Computed values

Crystal  Symmetry  Theory  Remark  Result
BeAlAsTe  Pca21  HSE06  -  ω of the strongest Raman line (ω > 50 cm⁻¹, HSE06) 158 cm⁻¹; dS/dΩ of the strongest Raman line with ω > 50 cm⁻¹ (HSE06) 556.8 10⁻⁹ per cm and steradian; HSE06 differential Raman cross section per unit volume summed over all non-LO lines above 50 cm⁻¹ 1556.8 10⁻⁹ per cm and steradian; fraction of the total integrated Raman intensity in the strongest peak (HSE06) 36 %; highest zone-centre vibrational wavenumber from HSE06, excluding the LO shift 523 cm⁻¹
cubic Ca3Mg3Te2O12  #230  HSE06  with a line 68% as strong at 506 cm⁻¹  ω of the strongest Raman line (ω > 50 cm⁻¹, HSE06) 792 cm⁻¹